anatase TiO2, K replacing Ti, 1 in 10 / DFT (PBEsol) / mean distance from the doped site to its 6 nearest neighbours: 2.564 Å / change in volume per atom: 10.61 %
Sr6HfO8 (Fm-3m), Br at the O position (Br(O)) (6-fold site), x_Br = 12.5% / DFT (PBEsol) / mean distance from the doped site to its 6 nearest neighbours: 3.115 Å / change in volume per atom: 19.33 %
SnF3 (Fm-3m), Si at the Sn position (Si(Sn)) (site 2 of 2), 1 out of 8 / DFT (PBEsol) (remark: doubtful: the cell's symmetry or starting geometry may have kept it from a lower structure) / mean distance from the doped site to its 6 nearest neighbours: 2.229 Å / change in volume per atom: -8.196 %
FeZnSn2O6 (R3), Ga at the Fe position (Ga(Fe)), 1 out of 4 / r2SCAN meta-GGA / mean distance from the doped site to its 6 nearest neighbours: 2.058 Å
γ-WO3, Sr at the W position (Sr(W)) (site 2 of 2), 1 out of 8 / r2SCAN meta-GGA / mean distance from the doped site to its 6 nearest neighbours: 2.450 Å / change in volume per atom: 2.929 %
MgPb3Sn2Se6 (P3m1), Bi substituting for Pb (site 2 of 3), 11.1% Bi / r2SCAN meta-GGA / mean distance from the doped site to its 6 nearest neighbours: 2.998 Å
galena (PbS), Sb at the S position (Sb(S)), x_Sb = 25% / r2SCAN+rVV10 (remark: doubtful: the k-mesh, or the interpolation on it, may be too coarse) / mean distance from the doped site to its 6 nearest neighbours: 3.079 Å
Li4OsH6 (R-3c), Rh at the Os position (Rh(Os)), 1 out of 4 / r2SCAN meta-GGA / mean distance from the doped site to its 6 nearest neighbours: 1.696 Å
Sc3GeS2 (P-3m1), Ta at the Sc position (Ta(Sc)) (next to 6 S), x_Ta = 8.33% / r2SCAN meta-GGA (remark: doubtful: the cells may differ in a second way, such as a distortion that only some of them made, so their differences needn't come from the stated change) / mean distance from the doped site to its 6 nearest neighbours: 2.605 Å
4H-NbSe2 (P-6m2), Zn at the Nb position (Zn(Nb)) (site 1 of 3), x_Zn = 25% / r2SCAN+D3(BJ) / mean distance from the doped site to its 6 nearest neighbours: 2.484 Å / change in volume per atom: 0.447 %
geikielite (MgTiO3), Cd at the Ti position (Cd(Ti)), x_Cd = 25% / HSE06 hybrid DFT (remark: doubtful: two programs disagree under PBEsol) / mean distance from the doped site to its 6 nearest neighbours: 2.193 Å
pyrite-type PbO2 (Pa-3), Hf at the Pb position (Hf(Pb)), 1 out of 8 / r2SCAN meta-GGA (remark: doubtful) / mean distance from the doped site to its 6 nearest neighbours: 2.116 Å
MgSn4Se5 (C2/m), Ga at the Sn position (Ga(Sn)) (site 2 of 2), 1 out of 12 / r2SCAN meta-GGA (remark: doubtful: a reported test of magnetic order or of stability may not show what is said of it) / mean distance from the doped site to its 6 nearest neighbours: 3.047 Å
cubic BaFeO3 (Pm-3m), Ni at the Fe position (Ni(Fe)), 1 out of 7 / r2SCAN meta-GGA / mean distance from the doped site to its 6 nearest neighbours: 2.098 Å
RbAcIn2Br6 (R3), Mg at the In position (Mg(In)) (site 1 of 2), 1 out of 6 / r2SCAN meta-GGA / mean distance from the doped site to its 6 nearest neighbours: 2.731 Å / change in volume per atom: -4.307 %
Ta3WO6 (R3), Mo at the Ta position (Mo(Ta)) (site 3 of 3), 1 out of 12 / r2SCAN meta-GGA / mean distance from the doped site to its 6 nearest neighbours: 2.146 Å
PbHfO3 (R3c), Al substituting for Pb, 1 in 6 / r2SCAN meta-GGA / mean distance from the doped site to its 6 nearest neighbours: 2.007 Å / change in volume per atom: -4.846 %
Mg3NiO4 (Pm-3m), Fe at the Ni position (Fe(Ni)), 1 out of 8 / r2SCAN meta-GGA (remark: doubtful: the run may have ended in a false, metastable or unconverged electronic or spin state) / mean distance from the doped site to its 6 nearest neighbours: 2.107 Å
Tl2HgGeBr6 (R3), Pt at the Tl position (Pt(Tl)) (site 1 of 2), 1 out of 6 / DFT (PBEsol) / mean distance from the doped site to its 6 nearest neighbours: 2.564 Å / change in volume per atom: 6.591 %
In4GaAlSb6 (C2), Tl at the In position (Tl(In)) (site 1 of 4), 1 out of 12 / r2SCAN meta-GGA / mean distance from the doped site to its 6 nearest neighbours: 3.136 Å
cation-ordered rock-salt Li3NbO4, P at the O position (P(O)) (next to 5 Li and 1 Nb), 1 out of 16 / HSE06 hybrid DFT / mean distance from the doped site to its 6 nearest neighbours: 2.416 Å / change in volume per atom: 9.702 %
Fr5AuBr4 (Fmmm), S substituting for Br (site 2 of 2), 1 in 12 / HSE06 hybrid DFT (remark: doubtful: the run may have ended in a false, metastable or unconverged electronic or spin state) / mean distance from the doped site to its 6 nearest neighbours: 3.730 Å
LaTlI, Sr at the La position (Sr(La)) in a sheet, 1 out of 8 / r2SCAN meta-GGA (remark: doubtful: a reported test of magnetic order or of stability may not show what is said of it) / mean distance from the doped site to its 6 nearest neighbours: 3.339 Å
CuSbF6 (Fm-3m), Nb at the Sb position (Nb(Sb)), 1 out of 4 / r2SCAN meta-GGA / mean distance from the doped site to its 6 nearest neighbours: 1.921 Å